(ClO2)BF4 in Cc | r2SCAN+rVV10 | bulk over shear modulus 1.68 | longitudinal sound speed 3.66 km/s | transverse sound speed 2.11 km/s | mean sound speed 2.34 km/s | Debye temperature 301 K | minimum lattice thermal conductivity 0.82 W/(m K)
Mg7Al in I4/mmm | r²SCAN (remark: metallic, and in good metals electrons carry most of the heat) | bulk over shear modulus 1.71 | longitudinal sound speed 6.38 km/s | transverse sound speed 3.66 km/s | mean sound speed 4.07 km/s | Debye temperature 435 K | minimum lattice thermal conductivity 0.98 W/(m K)